DFT results

formula  case  theory  widest Cl–W–Cl angle [deg]
gaseous WPhCl5⁻  doublet, anion of: pentachloro(phenyl)tungsten  ωB97X-D3(BJ)  179